Calculated properties

HISS run on Ti on Ga's site with added H near the interface of amorphous Al2O3 on amorphous InGa3Zn2O8, 2.2 Å into the amorphous InGa3Zn2O8 from interface 1 (remark: one site in one model; not checked against measurements) finished: binding energy (positive if bound) relative to a free H atom (charge +1 before and after) = 2.72 eV, binding energy (positive if bound) relative to a free H atom (Fermi level at the VBM of amorphous InGa3Zn2O8) = 5.96 eV, binding energy (positive if bound) relative to a free H atom (Fermi level at mid-gap of amorphous InGa3Zn2O8) = 4.05 eV, binding energy (positive if bound) relative to a free H atom (Fermi level at the CBM of amorphous InGa3Zn2O8) = 2.72 eV
HISS run on regular As-As bond with added H near the interface of Al2O3 on As-terminated In0.5Ga0.5As(001), 1.2 Å beneath the top (001) surface of In0.5Ga0.5As, As-terminated, in contact with Al2O3, interface 1 (remark: one site in one model; includes a wider rearrangement of the stack; not checked against measurements) finished: binding energy (positive if bound) relative to a free H atom (charge +2 before and after) = 2.51 eV, binding energy (positive if bound) relative to a free H atom (charge +1 before and after) = 3.11 eV, binding energy (positive if bound) relative to a free H atom (Fermi level at the VBM of In0.5Ga0.5As) = 3.11 eV, binding energy (positive if bound) relative to a free H atom (Fermi level at mid-gap of In0.5Ga0.5As) = 2.76 eV, binding energy (positive if bound) relative to a free H atom (Fermi level at the CBM of In0.5Ga0.5As) = 2.34 eV